We ran DFT-PBEsol on Ti₅Te₄ (101) (space group #87) (10.3-Å-thick slab) and found that its E_surf is 1.4 J/m2. We ran DFT-r2SCAN on Ca₆Pt₅Ag (010) (space group #65) (22.0-Å-thick slab) and found that its E_surf is 0.8 J/m2. We ran HISS on Ni₃GeSe₄ (100) (space group #121) (13.4-Å-thick slab) (remark: doubtful: it includes the strain energy of another functional's geometry) and found that its E_surf is 0.5 J/m2. When RuGeSi (100) (space group #129) (10.2-Å-thick slab) is calculated with MS2 (remark: doubtful: it includes the strain energy of another functional's geometry), the E_surf is 1.5 J/m2. We ran WC on the (010) surface of Sc6PtCu5 (space group Cmmm) (20.5 Å film) (remark: doubtful: it includes the strain energy of another functional's geometry) and found that its E_surf is 1.6 J/m2. When TiMoSn (110) (space group #139) (4.4-Å-thick slab) is calculated with SevenNet-0 (machine-learned potential), the E_surf is 1.3 J/m2. We ran DFT-HSE06 on La₆ZnIn (100) (space group #139) (7.9-Å-thick slab) (remark: doubtful: it includes the strain energy of another functional's geometry) and found that its E_surf is 0.7 J/m2. We ran DFT-PBEsol on InGa₃PAs₃ (112̄0) (space group #160) (8.1-Å-thick slab) and found that its E_surf is 0.6 J/m2.